We ran OFR2 on vanadium at the iron position in tetragonal FePt₃ (P4/mmm, no. 123) (sublattice concentration 1/8) (remark: doubtful: it includes the strain energy of another functional's geometry) and found that its ΔE_sub is -1.30 eV.